Simulation summary

Task: estimate the DFT (r2SCAN) result for TaCo3B2 in P2_1/m (remark: the magnetic order is undecided).
Answer: site magnetic moment (max.) 1.28 μ_B, magnetic polarization J 0.00 T, absolute spin polarisation at the Fermi level 0.00 % and FM stabilisation energy against the most favourable competing order -1 meV per magnetic atom

Q: What does r2SCAN+rVV10 give for Cu3CdSbS5 in C222_1?
A: The V/N is 20.3 Å³ per atom.

Task: estimate the DFT (r2SCAN) result for Bi2SnO6 in Pna2_1.
Answer: V/N 13.8 Å³ per atom

Q: What does DFT (r2SCAN) give for the (10-13) BaGeIrO6 surface in P-31c?
A: The surface energy per unit area is 0.71 J/m^2.

Q: What does r2SCAN+U give for NiWSiO6 in Pna21?
A: The V/N is 11.0 Å³ per atom.

Q: What does DFT (r2SCAN) give for BaAlRhO4 in P-1?
A: The theoretical E_g (direct) is 2.30 eV.

Task: estimate the DFT (r2SCAN) result for Mn4OsIr2Ga in Pmm2.
Answer: V/N 13.8 Å³ per atom

Q: What does DFT (r2SCAN) give for Ir2SiO6 in P-42_1m?
A: The magnetization M is 0.00 Bohr magnetons per atom.

Q: What does r2SCAN+rVV10 give for Ag2TiNbS4 in P3?
A: The enthalpy of formation is -1.03 eV/atom.

Task: estimate the r2SCAN+U result for NiAlTaO4(O2) in P21.
Answer: D_calc 6.79 g/cc and ΔE vs. competing phases 73 meV per atom

In the lab, Ni2SiO4 (Fd-3m) shows a density of 5.35 g/cm³ (spinel, 298 K, X-ray).
Task: estimate the r2SCAN+U result for nickel orthosilicate spinel.
Answer: D_calc 5.32 g/cc and ΔE vs. competing phases -7 meV per atom

Task: estimate the DFT (r2SCAN) result for Co3Rh4Pt in R-3m.
Answer: D_calc 12.36 g/cc, E_coh 5.20 eV/atom and DOS at the Fermi level 1.051 per eV per atom